First-principles data

B20 cobalt monosilicide was studied in PBE0, where its E_f equals -0.37 eV atom⁻¹. As measured, it has a formation enthalpy of -100 kJ/mol (298 K). rock salt calcium selenide was studied in optB86b-vdW, where its E_f equals -2.12 eV atom⁻¹. Experiment gives it a formation enthalpy of -88 kcal/mol, or -1.91 eV/atom (298 K).